Calculated properties

## Sr2ZrSi2O8 (P4bm)
GGA-PBE results
mean electron mass: 0.49 m_e